First-principles data

Al₂SeS, nanosheet
functional: PBE+D3
ionization potential: 5.95 eV

Ga₂TeSe, nanosheet
functional: PBE
remark: doubtful
ionization potential: 5.19 eV

Zn2NI, sheet
functional: PBE0@PBE
remark: doubtful
ionization potential: 5.81 eV

In₂TeSe, nanosheet, biaxial in-plane strain ε = -1%
functional: rSCAN
remark: doubtful
ionization potential: 5.67 eV

InS, sheet, +1.6% biaxial strain in its plane
functional: HSE06
ionization potential: 6.83 eV

Mo₂S₃Se, nanosheet
functional: HSE06@PBE
ionization potential: 5.88 eV

BiSb₃Te₆, nanosheet, biaxial in-plane strain ε = +3%
functional: LDA
ionization potential: 5.50 eV

SnS₂, nanosheet, biaxial in-plane strain ε = +4.5%
functional: HSE06@PBE
ionization potential: 7.62 eV

PTeBiSe₂, nanosheet
functional: rev-vdW-DF2
remark: doubtful
ionization potential: 4.97 eV

SnSb₂Te₄, nanosheet
functional: rev-vdW-DF2
ionization potential: 4.94 eV

H2MnO2, sheet
functional: PW91
ionization potential: 2.09 eV

MoO₃, nanosheet, biaxial in-plane strain ε = -0.8%
functional: HSE06
ionization potential: 9.52 eV

SnZnSSe, nanosheet, uniaxial ΔL/L0 = +2% along the in-plane direction orthogonal to a shortest lattice vector
functional: LAK
remark: doubtful
ionization potential: 5.00 eV

GeSe, nanosheet, uniaxially strained by +2.4% along a shortest lattice vector, transverse dimensions unchanged
functional: PBEsol
ionization potential: 4.55 eV

ZrTe₂I₂, nanosheet, constrained to the ThTe₂I₂ lattice
functional: r2SCAN
ionization potential: 5.55 eV

As₂Se₃, nanosheet
functional: PBE
ionization potential: 5.19 eV

BiCl₃, nanosheet
functional: HSE06
ionization potential: 8.53 eV

GeSc2Te4, sheet
functional: HSE06
ionization potential: 5.69 eV

HfTeSe, nanosheet
functional: RPBE
ionization potential: 4.74 eV

TlI, nanosheet
functional: PBEsol
ionization potential: 5.12 eV

Hf₂TiS₆, nanosheet, biaxial in-plane strain ε = +1%
functional: HSE06
ionization potential: 6.73 eV

La₂GeBr₂, nanosheet, biaxial in-plane strain ε = +2.4%
functional: r2SCAN
ionization potential: 4.91 eV

InGaS2, sheet
functional: PBE
remark: doubtful
ionization potential: 6.23 eV

PbO, sheet, +1.5% uniaxial strain in its plane, at right angles to a shortest lattice vector
functional: rSCAN
ionization potential: 4.81 eV